{"formula": "wurtzite AlN with Gd on 8.33% of the cation sites", "case": "(0001) film at -2% biaxial strain, one quasi-random Al44Gd4N48 cell, single domain", "xc": "r²SCAN+rVV10", "remark": "this method missed its lab check", "clamped-film piezoelectric coefficient d33,f along the film normal [pm/V]": 3.23}
{"formula": "chromium–tantalum neutral-atom pair in isolation", "case": "screened-to-unscreened ratio of the internuclear potential, for the lowest state found", "xc": "scalar-relativistic r²SCAN", "remark": "not checked against measurements", "φ(r = 0.3 Å)": 0.115, "φ(r = 0.35 Å)": 0.0895, "φ(r = 0.4 Å)": 0.0694, "φ(r = 0.45 Å)": 0.0543, "φ(r = 0.5 Å)": 0.0430, "φ(r = 0.6 Å)": 0.0278}
{"formula": "aqueous Si-N acid hydrolysis of Si(NH2)2F-NHSiH3 (SiN cluster model) with H3O⁺", "case": "1 further explicit water, etchant at 1 mol/L, associative path", "xc": "ωB97M-V/SMD//B3LYP-D4", "remark": "this method missed its lab check; the change with temperature is unreliable; probably overstates the barrier, as another protonated group would leave first; with so few waters the separated reactants lie too high, so the etchant seems too reactive; ωB97M-V's Si-N barriers are far below those from measured etch rates", "Gibbs free energy barrier at 80 °C (largest rise from the reactants or any preceding minimum) [kJ mol⁻¹]": 76.6, "log10(k_Eyring/s⁻¹) per bond at 80 °C with 1 mol/L etchant": 1.5, "Gibbs free energy barrier at 160 °C (largest rise from the reactants or any preceding minimum) [kJ mol⁻¹]": 79.5, "log10(k_Eyring/s⁻¹) per bond at 160 °C with 1 mol/L etchant": 3.4}
{"formula": "ZrO2:Ce (Pca2₁, Ce on 18.8% of cation sites)", "case": "zero external stress, one Zr26Ce6O64 SQS supercell, one domain, index 1 for the long axis and 3 for the polar axis, pointing along P relative to fluorite", "xc": "GGA-PBEsol", "remark": "not checked against measurements", "elastic stiffness constant C44 [GPa]": 71, "elastic stiffness constant C55 [GPa]": 65, "elastic stiffness constant C66 [GPa]": 94}
{"formula": "gaseous IrF3", "case": "name: iridium trifluoride", "xc": "ωB97X-D3(BJ)", "Hirshfeld atomic charge of Ir [e]": 0.56, "lowest Hirshfeld partial charge on any F atom [e]": -0.19, "most positive stockholder (Hirshfeld) charge of any F atom [e]": -0.18, "Hirshfeld spin density on Ir": 1.51, "lowest Hirshfeld atomic spin density among the F atoms": 0.08, "maximum Hirshfeld spin population on a single F atom": 0.21}
{"formula": "HfO2", "sg": "Pca21", "case": "Ta on Hf's site, in its lowest form at each charge", "xc": "DD-r²SCAN", "remark": "not checked against measurements", "charge-state transition level (+/0) referenced to the VBM [eV]": 5.05, "∂(ε(+1/0) − E_VBM)/∂P [meV/GPa]": 12, "pressure coefficient of the depth of the (+1/0) charge transition level below the conduction band edge [meV/GPa]": -1}
{"formula": "amorphous In-Ga-Zn-O (In:Ga:Zn = 3:1:2)", "case": "O atom (bonded to 1 In, 1 Ga and 2 Zn; 2.41 Å from the defect) at interstitial H (charge -1; as H on metal; nearest metals Ga at 1.7 Å, In at 1.9 Å, Zn at 2.2 Å, Ga at 3.0 Å and In at 3.4 Å)", "xc": "LAK on r²SCAN geometries", "remark": "such values missed their lab check; a learned potential made the glass; the structure isn't a minimum in HSE06; usually not the lowest form at this charge; the sign means little, as η is near 1", "¹⁷O quadrupole coupling C_Q (eQV_zz/h) [MHz]": 2.19}
{"formula": "gaseous [AlBr3]2", "xc": "PBE0-D3(BJ)", "minimum Al-Br distance from the central atom to a ligand [Å]": 2.235, "longest Al–Br distance from central atom to ligand [Å]": 2.429, "intrinsic atomic orbital charge on the central Al [e]": 0.72, "Q_Bader of the central Al [e]": 2.34, "M–M distance, where M is the central atom [Å]": 3.317}
{"formula": "InP (001) (2x4 mixed-dimer reconstruction, otherwise clean)", "case": "reaction AsH3(g) + Cl* → AsH2* + HCl(g) (exchange with a surface group; the molecule's H atom bonds to the surface group's Cl atom, and the rest of the molecule stays on the surface) at a surface In atom, H on an adjacent P, 2.77 nm² surface cell", "xc": "r²SCAN+rVV10", "remark": "not checked against measurements; the barrier may be largely the molecule's release from another site", "Ea (relative to the adsorbed state) [eV]": 0.91, "apparent barrier referenced to separated reactants [eV]": 0.40, "backward barrier from the adsorbed products [eV]": 0.01, "overall energy barrier including desorption (largest rise from any state to a later one) [eV]": 1.26}
{"formula": "La,Ta-codoped polar orthorhombic Hf0.5Zr0.5O2 (Pca2₁) with 3.12% La and 3.12% Ta on the cation sites", "case": "zero external stress, one Hf15Zr15LaTaO64 SQS supercell, one domain, index 1 for the long axis and 3 for the polar axis, pointing along P relative to fluorite", "xc": "r²SCAN", "remark": "not checked against measurements", "d33 [pm/V]": -2.0, "d31 [pm/V]": -5.2, "d32 [pm/V]": -1.9, "d15 [pm/V]": -4.1, "d24 [pm/V]": 7.9, "piezoelectric strain coefficient d33,f of a laterally clamped film, along c [pm/V]": -4.01}
{"formula": "pristine Co(0001)", "case": "surface Co atom (bonded to H and 9 Co; level with the adsorbate-free surface's top heavy atom; one of 2 alike) beside reacted H2 (split into 2 × H (on Co)), surface concentration Γ = 1.19 nm⁻²", "xc": "PBEsol ΔSCF on r²SCAN+rVV10 geometries", "remark": "other products may be lower; about the mean of a spin-split line", "cobalt 2p3/2 core-electron binding energy shift (ΔCEBE) from the same level in the substrate [eV]": -0.12}
{"formula": "Cd2Lu", "sg": "P6/mmm", "case": "orientation-averaged, single crystal, diffuse surface scattering (p = 0)", "xc": "PBEsol + a Boltzmann size-effect model", "remark": "not checked against measurements; its bulk resistivity comes from a calculation that missed its lab check; the phonons aren't converged; the lattice has imaginary phonons at 295 K in one or more functionals", "resistivity at 295 K for a film thickness of 5 nm [μΩ·cm]": 27.6, "resistivity at 295 K for a film thickness of 10 nm [μΩ·cm]": 21.8, "resistivity at 295 K for a film thickness of 20 nm [μΩ·cm]": 18.9, "resistivity at 295 K for a film thickness of 50 nm [μΩ·cm]": 17.2}